Calculated properties

rev-vdW-DF2 gives adsorbed atomic H on Al/Sc-terminated, (111)-oriented Al3Sc predosed with Cl to a coverage of 8.6 × 10¹⁴ atoms/cm² (1.16 nm² cell) a nearest surface Al distance from adsorbate H of 1.73 Å and a nearest surface Sc distance from adsorbate H of 2.02 Å.